crystal	space group	system	theory	remark	result
CuAl3P2Te2	P-4m2	-	HISS	-	volume per atom 23.6 Å^3/atom
Al$_{2}$AuPt$_{2}$Ru	P$\bar{4}$m2, no. 115	-	DFT (r2SCAN)	doubtful	bulk resistivity at room temperature 29.5 μΩ·cm
AlPtHfLi	F$\bar{4}$3m, no. 216	-	RPA@r2SCAN	-	formation energy from the elements -0.90 eV/atom
NaCl-type indium arsenide	-	-4.5% uniaxial deformation along [110]	DFT (r2SCAN)	doubtful	elastic strain energy 13.53 meV per atom
ordered Al$_{0.5}$In$_{0.5}$P	Cm, no. 8	-	DFT (PBEsol)	-	polycrystalline P-wave velocity 5.813 km/s; polycrystalline shear wave velocity 3.162 km/s; Debye temperature from elastic constants 370.9 K
ordered LiMg$_{0.5}$Zn$_{0.5}$H$_{3}$	R3, no. 146	under 12 GPa	N12	-	static ε$_{r}$ 11.6
SnHgYb	P6$_{3}$mc, no. 186	(0001) plane strained biaxially by +1%	MACE-MPA-0 (machine-learned potential)	without LO-TO splitting	top zone-centre optical mode 126 1/cm
In7N2P4As	R3m	-0.75% uniaxial strain along [11-20]	GFN1-xTB (tight binding)	-	elastic strain energy 0.318 meV per atom; uniaxial normal stress (compression negative) -0.447 GPa
ordered Cu$_{2}$CdSi$_{0.5}$Ge$_{0.5}$S$_{4}$	Pm, no. 6	-	PET-OMat-S (machine-learned potential)	-	polycrystalline shear wave velocity 2.485 km/s; Debye temperature from elastic constants 306.1 K
Zr3SnH	Pm-3m	-	BEEF-vdW	doubtful: the cell is unstable against strain in DFT	elastic modulus C$_{11}$ 103.3 GPa; elastic modulus C$_{12}$ 114.1 GPa; elastic modulus C$_{44}$ 70.97 GPa
YHBr$_{2}$	P6$_{3}$/mmc, no. 194	-	r2SCAN+D3(BJ)	-	formation energy from the elements -1.92 eV/atom
HgK$_{2}$SiSe$_{4}$	I$\bar{4}$2m, no. 121	-	HSE06+BSE	-	binding energy of the first direct exciton 0.517 eV; photon energy of the first optically allowed exciton resonance 2.306 eV